Calculated properties

CaPuO₄ [R3̄m, No. 166]
functional: r2SCAN shifted to the HSE06 gap
calculated onset above band gap: 0.78 eV
onset of direct absorption at 10 per μm: 2.43 eV
direct absorption at 589 nm: 0.39 per μm
efficiency of an ideal solar cell 0.5 μm thick by direct absorption: 12.3 %